Simulation summary

DFT (LDA) predicts that a (100) slab of ordered Zr₀.₅Ti₀.₅O₂ (space group P2₁) (slab thickness = 4.8 Å) has an electron affinity of 4.81 eV.
DFT-PBEsol gives a (100) slab of orthorhombic magnesium germanium nitride (space group Pna2₁) (slab thickness = 13.7 Å) an electron affinity of 3.46 eV.
In the lab, Ta2O5 (phase not stated) shows an electron affinity of 3.3 eV. vdW-DF gives a (010) slab of tantala (Ta₂O₅) (space group Pmmn) (slab thickness = 13.0 Å) an electron affinity of 4.50 eV.
HSE06@PBE gives a sheet of Bi2OSe2 an electron affinity of 4.08 eV.
DFT-PBEsol predicts that a (010) slab of Sn₂Ge₃Se₂Te₃ (space group Cm) (slab thickness = 8.3 Å) has an electron affinity of 4.04 eV.
In the lab, GaN (P63mc) shows an electron affinity of 4.1 eV (n-type). PBEsol+D3 gives the (001) surface of rock-salt GaN (space group Fm-3m) (8.4 Å film) an electron affinity of 4.57 eV.
PBE0@PBE gives a (010) slab of ordered Sn₀.₅Ge₀.₅O₂ (space group Cmmm) (slab thickness = 6.6 Å) an electron affinity of 5.85 eV.
PW91 predicts that an ultrathin sheet of MnBi₂Se₂Te₂ (space group R-3m) (1L) has an electron affinity of 4.35 eV.
HSE06@PBE gives an ultrathin sheet of BiSbTe₃ (space group R3m) (2 ML) (remark: doubtful) an electron affinity of 4.23 eV.
r2SCAN+rVV10 predicts that a (001) slab of TiGe₂O₆ (space group C2) (slab thickness = 17.3 Å) has an electron affinity of 4.54 eV.
DFT-r2SCAN gives a sheet of HfZrSe2Te2 an electron affinity of 4.99 eV.
revPBE predicts that a (11-20) slab of layered alpha-lithium aluminum oxide (slab thickness = 4.2 Å) has an electron affinity of 2.56 eV.